First-principles data

According to r2SCAN, C15b-type YbCu₄In (remark: metallic, and in good metals electrons carry most of the heat) has a Pugh ratio (K/G) of 2.16, a longitudinal elastic wave velocity (vl) of 4.22 km/s, a shear wave velocity of 2.26 km/s, a mean sound speed of 2.52 km/s, a T_Debye of 303 K and a κL,min of 0.79 W/(m·K).